WTi₂VSi₄ (Pmm2), -1.5% (001) biaxial strain | PBE | near-Fermi-level density of states (DOS, window half-width ≈ 0.2 eV): 0.573 states/eV per atom | strain energy: 6.134 meV/atom | mean in-plane stress σ∥ (positive = tensile): -4.372 GPa
CuGeO2 (P4mm), at 1 GPa | LDA | near-Fermi-level density of states (DOS, window half-width ≈ 0.2 eV): 0.301 states/eV per atom | average vF: 4.181 10⁵ m/s
CuBiS₃ (R3c), at a pressure of 6 GPa | PBEsol (remark: doubtful) | near-Fermi-level density of states (DOS, window half-width ≈ 0.2 eV): 0.485 states/eV per atom
HfSTe, sheet, -0.5% in-plane biaxial strain | PBE | near-Fermi-level density of states (DOS, window half-width ≈ 0.2 eV): 0.203 states/eV per atom | strain energy: 0.557 meV/atom | average in-plane stress (tensile positive): -0.387 N/m
WGeSi (Cm) | PBEsol | near-Fermi-level density of states (DOS, window half-width ≈ 0.2 eV): 0.135 states/eV per atom
VWN₂ (Imm2), -3% strain along [100], no Poisson relaxation | PBEsol | near-Fermi-level density of states (DOS, window half-width ≈ 0.2 eV): 0.465 states/eV per atom | average vF: 4.444 10⁵ m/s | strain energy: 20.05 meV/atom | uniaxial tensile stress (negative in compression): -24.12 GPa
VMoN₂ (P6₃/mmc), -0.8% (0001) biaxial strain | PBEsol | near-Fermi-level density of states (DOS, window half-width ≈ 0.2 eV): 0.297 states/eV per atom
BaPt5 (P6/mmm), -0.5% biaxial strain in the (0001) plane | LAK | near-Fermi-level density of states (DOS, window half-width ≈ 0.2 eV): 0.618 states/eV per atom | strain energy: 0.689 meV/atom | mean in-plane stress σ∥ (positive = tensile): -0.885 GPa
C49 HfSi₂ (Cmcm) | r2SCAN | near-Fermi-level density of states (DOS, window half-width ≈ 0.2 eV): 0.218 states/eV per atom | relative total energy (Fddd phase taken as zero): -79.49 meV/atom
MgSnS₂ (P4/mmm) | PBEsol | near-Fermi-level density of states (DOS, window half-width ≈ 0.2 eV): 0.059 states/eV per atom
PtNi3Ge4 (Pm), +2.25% biaxial strain in the (100) plane, other dimensions held | PBE | near-Fermi-level density of states (DOS, window half-width ≈ 0.2 eV): 0.360 states/eV per atom
NiCoO₂ (R3̄m) | SCAN (remark: doubtful) | near-Fermi-level density of states (DOS, window half-width ≈ 0.2 eV): 0.180 states/eV per atom
RhCo (P6̄m2), +1% (0001) biaxial strain | LDA | near-Fermi-level density of states (DOS, window half-width ≈ 0.2 eV): 1.142 states/eV per atom | average vF: 3.473 10⁵ m/s | degree of spin polarisation around EF: -9.15 % | highest spin moment of any atom: 1.863 μ_B
Ta2NbCN2 (Pm), on the lattice of Ta2VCN2 | WC | near-Fermi-level density of states (DOS, window half-width ≈ 0.2 eV): 0.221 states/eV per atom
InGaNAs (P3m1), +2.4% uniaxial strain along [11-20], other dimensions held | PW91 | near-Fermi-level density of states (DOS, window half-width ≈ 0.2 eV): 0.121 states/eV per atom
LiAg₇ (Fm3̄m) | LAK | near-Fermi-level density of states (DOS, window half-width ≈ 0.2 eV): 0.251 states/eV per atom
ZrRuGe₂Si₂ (C2) | PBEsol (remark: doubtful) | near-Fermi-level density of states (DOS, window half-width ≈ 0.2 eV): 0.234 states/eV per atom
SnReS2Se2 (P2/m) | LDA (VWN) | near-Fermi-level density of states (DOS, window half-width ≈ 0.2 eV): 0.580 states/eV per atom
InGa₂AlSe₆ (R3) | PBEsol+D3(BJ) (remark: doubtful) | near-Fermi-level density of states (DOS, window half-width ≈ 0.2 eV): 0.013 states/eV per atom
PrRu₃B₂ (P6/mmm), -2% (0001) biaxial strain | PBEsol | near-Fermi-level density of states (DOS, window half-width ≈ 0.2 eV): 1.381 states/eV per atom | degree of spin polarisation around EF: 10.76 % | highest spin moment of any atom: 0.206 μ_B | strain energy: 52.25 meV/atom | mean in-plane stress σ∥ (positive = tensile): -10.01 GPa
HfTiVN₃ (I4mm), +2.4% (001) biaxial strain | rev-vdW-DF2 | near-Fermi-level density of states (DOS, window half-width ≈ 0.2 eV): 0.592 states/eV per atom
Zr₃C₂ (P6₃/mmc) | WC | near-Fermi-level density of states (DOS, window half-width ≈ 0.2 eV): 0.216 states/eV per atom
NbW (Cmmm) | PBE | near-Fermi-level density of states (DOS, window half-width ≈ 0.2 eV): 0.675 states/eV per atom
HfNb (C2/m) | PBE | near-Fermi-level density of states (DOS, window half-width ≈ 0.2 eV): 1.157 states/eV per atom